alpha-Ni2P2O7 (P21/c) by r2SCAN+U => average on-site force constant of Ni 189 N/m, average on-site force constant of P 1012 N/m, average on-site force constant of O 375 N/m
tetragonal Cl$_5$Sn$_2$Tl (I4/mcm, #140) by r2SCAN+rVV10 => average on-site force constant of Tl 21 N/m, average on-site force constant of Sn 70 N/m, average on-site force constant of Cl 46 N/m
CaBi4Si3O13 (P63) by DFT-r2SCAN => average on-site force constant of Ca 118 N/m, average on-site force constant of Bi 184 N/m, average on-site force constant of Si 714 N/m, average on-site force constant of O 246 N/m
tetragonal CsNaSe (P4/nmm, #129) by r2SCAN+rVV10 => average on-site force constant of Cs 27 N/m, average on-site force constant of Na 39 N/m, average on-site force constant of Se 52 N/m
SrSbF7 (P-1) by DFT-r2SCAN => average on-site force constant of Sr 112 N/m, average on-site force constant of Sb 825 N/m, average on-site force constant of F 150 N/m
triclinic K$_6$O$_5$Pb$_2$ (P$\bar{1}$, #2) by DFT-r2SCAN => average on-site force constant of K 44 N/m, average on-site force constant of Pb 210 N/m, average on-site force constant of O 103 N/m
Ni2Co3O8 (P-1) by r2SCAN+U => average on-site force constant of Ni 247 N/m, average on-site force constant of Co 509 N/m, average on-site force constant of O 262 N/m
D022 Al$_3$V (I4/mmm, #139) by DFT-r2SCAN => average on-site force constant of V 203 N/m, average on-site force constant of Al 149 N/m
antiperovskite Sr3SbN (Pm-3m) by r2SCAN+rVV10 => average on-site force constant of Sr 76 N/m, average on-site force constant of Sb 55 N/m, average on-site force constant of N 98 N/m
K3PtH5 (P4/mbm) by DFT-r2SCAN => average on-site force constant of K 31 N/m, average on-site force constant of Pt 341 N/m, average on-site force constant of H 78 N/m
triclinic AsBiCoO$_5$ (P$\bar{1}$, #2) by r2SCAN+U => average on-site force constant of Bi 225 N/m, average on-site force constant of Co 157 N/m, average on-site force constant of As 755 N/m, average on-site force constant of O 233 N/m
monoclinic Ga$_2$Te$_3$ (Cc, #9) by r2SCAN+rVV10 => average on-site force constant of Ga 124 N/m, average on-site force constant of Te 107 N/m
RbKS (Pnma) by r2SCAN+rVV10 => average on-site force constant of Rb 25 N/m, average on-site force constant of K 41 N/m, average on-site force constant of S 50 N/m
CrB-type VB (Cmcm) by DFT-r2SCAN => average on-site force constant of V 326 N/m, average on-site force constant of B 266 N/m
tetragonal Hg$_2$Mg (I4/mmm, #139) by DFT-r2SCAN => average on-site force constant of Mg 36 N/m, average on-site force constant of Hg 53 N/m
Ga2CrVO6 (R3) by r2SCAN+U => average on-site force constant of Ga 259 N/m, average on-site force constant of Cr 376 N/m, average on-site force constant of V 325 N/m, average on-site force constant of O 231 N/m
cubic Mg$_3$MnNi$_2$ (Fd$\bar{3}$m, #227) by DFT-r2SCAN => average on-site force constant of Mg 76 N/m, average on-site force constant of Mn 150 N/m, average on-site force constant of Ni 107 N/m
orthorhombic PtSSi (Pca2$_1$, #29) by DFT-r2SCAN => average on-site force constant of Pt 281 N/m, average on-site force constant of Si 240 N/m, average on-site force constant of S 196 N/m
BaBe2Si2O7 (Pnma) by DFT-r2SCAN => average on-site force constant of Ba 74 N/m, average on-site force constant of Be 261 N/m, average on-site force constant of Si 771 N/m, average on-site force constant of O 340 N/m
ZnNi4O8 (R-3m) by r2SCAN+U => average on-site force constant of Zn 126 N/m, average on-site force constant of Ni 502 N/m, average on-site force constant of O 251 N/m
cubic Co$_4$CuGaS$_8$ (F$\bar{4}$3m, #216) by DFT-r2SCAN => average on-site force constant of Cu 80 N/m, average on-site force constant of Co 265 N/m, average on-site force constant of Ga 174 N/m, average on-site force constant of S 196 N/m
triclinic AgBi$_2$F$_{12}$ (P$\bar{1}$, #2) by r2SCAN+rVV10 => average on-site force constant of Ag 210 N/m, average on-site force constant of Bi 613 N/m, average on-site force constant of F 127 N/m
cubic ordered Mg$_{0.75}$Zn$_{0.25}$Se (P$\bar{4}$3m, #215) by r2SCAN+rVV10 => average on-site force constant of Mg 102 N/m, average on-site force constant of Zn 91 N/m, average on-site force constant of Se 120 N/m
cubic AgYb (Pm$\bar{3}$m, #221) by DFT-r2SCAN => average on-site force constant of Yb 68 N/m, average on-site force constant of Ag 38 N/m